DFT results

Task: estimate the r2SCAN on HSE06 geometries result for a Si–Mg defect pair (Si_B–Mg_B) in h-BN (at the measured lattice, charge +1, spin 1/2, about C1 symmetry, nucleus: N with 3 B at 1.43 to 1.45 Å, 2.39 Å from the atom with the most spin) (remark: in a test radical the isotropic part was over 25% off the all-electron value).
Answer: isotropic hyperfine parameter A_iso of ¹⁴N 9.41 MHz and ¹⁴N dipolar HFCC A_dip (A∥ = A_iso + 2A_dip) 2.88 MHz